DFT results

Zn2Cd4S5Se (space group P1) was studied in Stillinger-Weber (force field), where its transverse speed of sound in a polycrystal equals 2.734 km/s and its elastic Debye temperature equals 315.8 K.
Within LDA, Mo4ReS9Te (space group Cm) (remark: doubtful: it includes the strain energy of another functional's geometry) is found to have a formation energy of -0.94 eV per atom.
Within r²SCAN+rVV10, Sn4Ge4SSe7 (space group Pm) is found to have a computed widest gap near the Fermi level of 0.851 eV and a computed gap between filled and empty levels of 0.851 eV.
Within HSE06, a (010) slab of SrPt2SnAs (space group P21/m) (4.5-Å-thick slab) is found to have a computed band gap of 0.00 eV.